DFT results

Compound, Symmetry, Case, Method, Calculated band gap [eV]
Fe6AlGe, P-6m2, opposite spins on successive (0001) layers, optPBE-vdW, 0.00